Computed values

Cu2O2F (I4/mmm, no. 139) by HSE -> calculated minimum direct band gap 0.20 eV
RbK2Au3As2 (R-3m, no. 166) by HSE -> calculated minimum direct band gap 1.44 eV, calculated SOC-corrected band gap 1.17 eV, calculated smallest direct gap including spin–orbit coupling (SOC) 1.17 eV
oxide argyrodite Li6O(PO4)Br by HSE -> calculated minimum direct band gap 7.06 eV, calculated SOC-corrected band gap 7.01 eV
CsK2PbCl5 (Immm, no. 71) by HSE -> calculated minimum direct band gap 4.09 eV, calculated SOC-corrected band gap 3.29 eV, calculated smallest direct gap including spin–orbit coupling (SOC) 3.38 eV
spinel MnSc2Se4 by HSE -> calculated minimum direct band gap 1.89 eV
PbCd2Ni6Te3O18 (P63/m) by HSE -> calculated minimum direct band gap 3.59 eV, calculated SOC-corrected band gap 3.52 eV
InBr3 (R-3, no. 148) by HSE -> calculated minimum direct band gap 3.85 eV, calculated SOC-corrected band gap 3.68 eV, calculated smallest direct gap including spin–orbit coupling (SOC) 3.70 eV
CuRuTaO6 (P42nm, no. 102) by r²SCAN -> calculated minimum direct band gap 0.19 eV, calculated SOC-corrected band gap 0.13 eV
CuMn2InSe4 (I-42m, no. 121) by HSE -> calculated minimum direct band gap 1.94 eV
Ni3Ti3Te2O16 (Cm) by HSE -> calculated minimum direct band gap 1.64 eV, calculated SOC-corrected band gap 1.64 eV
CsK2LaBr6 (R3, no. 146) by HSE -> calculated minimum direct band gap 5.86 eV, calculated SOC-corrected band gap 5.71 eV, calculated smallest direct gap including spin–orbit coupling (SOC) 5.73 eV
stannite CuZn2GaSe4 (I-42m) by HSE -> calculated minimum direct band gap 1.80 eV, calculated SOC-corrected band gap 1.76 eV
Ca2ScGaSe5 (Cmc21, no. 36) by r²SCAN -> calculated minimum direct band gap 1.84 eV
PbSnTeO6 (P-31c, no. 163) by r²SCAN -> calculated minimum direct band gap 2.87 eV, calculated SOC-corrected band gap 2.39 eV
CaPdGeO5 (C2/c, no. 15) by HSE -> calculated minimum direct band gap 1.84 eV, calculated SOC-corrected band gap 1.75 eV
Ba2YCoO5 (P21/c, no. 14) by HSE -> calculated minimum direct band gap 3.34 eV
Ra2CuHgO4 (P4/mmm, no. 123) by r²SCAN -> calculated minimum direct band gap 1.19 eV, calculated SOC-corrected band gap 0.28 eV
Pt2VS6 (P-1) by r2SCAN+rVV10 -> calculated minimum direct band gap 0.26 eV, calculated SOC-corrected band gap 0.06 eV
KLiMgS2 (C2/m) by r²SCAN -> calculated minimum direct band gap 3.60 eV
C14H15NO2S (P-1, no. 2) by HSE -> calculated minimum direct band gap 4.15 eV, calculated SOC-corrected band gap 4.15 eV
RbNaGa2H8 (R-3, no. 148) by r²SCAN -> calculated minimum direct band gap 5.82 eV
Tl2CuSbS4 (I-4, no. 82) by HSE -> calculated minimum direct band gap 1.64 eV, calculated SOC-corrected band gap 1.52 eV, calculated smallest direct gap including spin–orbit coupling (SOC) 1.59 eV
CuNi2(SeO3)2Cl2 (C2/m, no. 12) by HSE -> calculated minimum direct band gap 3.62 eV
MnSn2I6 (P-31m, no. 162) by HSE -> calculated minimum direct band gap 2.67 eV, calculated SOC-corrected band gap 2.57 eV